Calculated properties

[r²SCAN-D4//ωB97X-D3(BJ)] the gas-phase protolysis SnCl4 + CH3CH2OH → Sn(CH3CH2O)Cl3 + HCl (remark: the same calculation in ωB97M-V missed its lab check on activation energies; the saddle lies below the separated products): enthalpy of activation at 298 K (singlet pathway, from separated reactants) = 26.4 kJ mol⁻¹
[ωB97M-V//ωB97X-D3(BJ) (ωB97X-V for some structures)] ligand-exchange pathway from RuOF4 + Al(C2H5)3 to RuO(C2H5)F3 + Al(C2H5)2F in the gas phase (remark: not checked against measurements): enthalpy of activation at 298 K (singlet pathway, from separated reactants) = -35.6 kJ mol⁻¹